First-principles data

* the gas-phase dissociation RuMeF3⁺ (rearranged) → RuF3 + CH3⁺: ωB97M-V//ωB97X-D3(BJ) (remark: not checked against measurements; a ground state's spin is unsure; spin-contaminated; lacks the spin-orbit correction) dissociation energy at 0 K 2.06 eV
* the reaction H2* + Cl* → HCl* + H* on N/Ti-terminated TiN(100): RPBE//rev-vdW-DF2 (remark: freeing the products takes more than this barrier; a reactant or product has no intact minimum) reaction barrier referenced to the separately adsorbed reactants 1.78 eV